Hf2SnGeO8 (space group Cmm2) was studied in HSE06, where its formation energy equals -2.58 eV per atom.